DFT results

[r²SCAN] ScInTa₂O₈ (P2): formation energy from the elements = -3.08 eV/atom
[MACE-MPA-0 (machine-learned potential)] RuCoSi₂ (P2₁): formation energy from the elements = -0.62 eV/atom